ZnSnSb2 (zinc tin antimonide) (space group R3m) was studied in PBEsol, where its calculated VBM–CBM gap equals 0.00 eV. As measured, ZnSnSb2 (chalcopyrite, I-42d) has a band gap of 0.4 eV.
SiH3Br (monobromosilane) (space group Cmc2_1) (at a pressure of 2 GPa) was studied in PBE0, where its calculated VBM–CBM gap equals 6.47 eV.
Within r2SCAN+SOC, LuZnGa2 (space group P4/mmm) is found to have a calculated VBM–CBM gap of 0.00 eV.
Within HSE06, BeCd3TeS3 (space group R3m) (constrained to the BeHg3TeS3 lattice) is found to have a calculated VBM–CBM gap of 2.00 eV.
Ti6N (titanium nitride) (space group P-31m) (+1% (0001) biaxial strain) was studied in LDA, where its calculated VBM–CBM gap equals 0.00 eV.
Within LDA, intermetallic Ru3Zn (space group P-6m2) (+2% (10-10) biaxial strain) is found to have a calculated VBM–CBM gap of 0.00 eV.
Within HSE06, ZrTaAl (space group Imma) is found to have a calculated VBM–CBM gap of 0.00 eV.
Within HSE06, D022 tantalum trialuminide is found to have a calculated VBM–CBM gap of 0.00 eV. Measurements on TaAl3 (I4/mmm) find a band gap of 0 eV (metallic, no gap).
Within HSEsol, CsK2ScP2O8 (space group P-3m1) (+2.4% axial strain in the [11-20] direction) is found to have a calculated VBM–CBM gap of 6.04 eV.
Within TPSSh, NaLi2AgI4 (sodium lithium silver iodide) (space group I-42m) (-3% axial strain in the [110] direction) is found to have a calculated VBM–CBM gap of 4.07 eV.
intermetallic Mg3Y2Sc (space group P4/mmm) was studied in HSE06, where its calculated VBM–CBM gap equals 0.00 eV.
Pt2S3Se (space group Pm) (constrained to the Sn2S3Se lattice) was studied in TPSS, where its calculated VBM–CBM gap equals 1.07 eV.
Within SCAN+rVV10, CaAgAs (calcium silver arsenide) (space group P6_3mc) is found to have a calculated VBM–CBM gap of 0.00 eV.
InSbS3 (space group Cmc2_1) (+2.4% axial strain in the [010] direction) was studied in HSE06+D3(BJ), where its calculated VBM–CBM gap equals 1.10 eV.
Within optB88-vdW, In4AlN5 (indium aluminum nitride) (space group R3m) (-4.5% axial strain in the [1-100] direction) is found to have a calculated VBM–CBM gap of 0.00 eV.
GaGe2SbSe5 (space group P3m1) (constrained to the ScGe2SbSe5 lattice) was studied in r2SCAN+rVV10, where its calculated VBM–CBM gap equals 0.00 eV.
intermetallic Ag2Cu3 (space group R-3m) was studied in optB88-vdW, where its calculated VBM–CBM gap equals 0.00 eV.
Within vdW-DF2, orthorhombic copper germanium selenide is found to have a calculated VBM–CBM gap of 0.00 eV. Measurements on Cu2GeSe3 (Imm2) find a band gap of 0.78 eV (direct).
intermetallic Mo2CuAl (space group I4/mmm) (constrained to the V2CuAl lattice) was studied in HSE06, where its calculated VBM–CBM gap equals 0.00 eV.
SiAsS (space group P-1) (+2.4% axial strain in the [100] direction) was studied in rev-vdW-DF2, where its calculated VBM–CBM gap equals 1.22 eV.
SrGeP2O8 (space group C2/m) (+1% uniaxial strain along [010]) was studied in RS-DDH, where its calculated VBM–CBM gap equals 8.14 eV.
rock-salt magnesium selenide (space group Fm-3m) was studied in LDA, where its calculated VBM–CBM gap equals 1.80 eV. Experimentally, MgSe (zinc blende, F-43m) has a band gap of 4.05 eV (300 K).
Pt2Ag2Zn (space group I4/mmm) was studied in WC, where its calculated VBM–CBM gap equals 0.00 eV.
Within r²SCAN, LaPdP (space group P63/mmc) is found to have a calculated VBM–CBM gap of 0.00 eV.
Within HSE06, Sc2CSe (space group P63/mmc) (on the lattice of Y2CSe) is found to have a calculated VBM–CBM gap of 0.50 eV.
Within LDA, A15 Ta3Sn (-1.5% axial strain in the [111] direction) is found to have a calculated VBM–CBM gap of 0.00 eV. Experimentally, unstrained Ta3Sn (A15, Pm-3n) has a band gap of 0 eV (a metal, no gap).
Na6OSe2 (space group P-3m1) was studied in HSE06, where its calculated VBM–CBM gap equals 2.49 eV.
Within HISS, ZrSc2Pt3Pd3In3 (space group Imm2) (-1% (100) biaxial strain) is found to have a calculated VBM–CBM gap of 0.00 eV.
Within PBEsol0, CuRhS2 (copper rhodium sulfide) (space group P-3m1) is found to have a calculated VBM–CBM gap of 1.61 eV.
Ta3GeC (space group Cmcm) was studied in HSE06, where its calculated VBM–CBM gap equals 0.00 eV.
Within DD-r2SCANH, AuAlS2 (gold aluminum sulfide) (space group C2/c) (+0.75% (001) biaxial strain) is found to have a calculated VBM–CBM gap of 1.82 eV.
IrO2 (iridium(IV) oxide) (space group P4_2/mnm) (-2.4% (110) biaxial strain) was studied in HSE06, where its calculated VBM–CBM gap equals 0.00 eV. As measured, unstrained IrO2 (rutile, P42/mnm) has a band gap of 0 eV (metallic, no gap).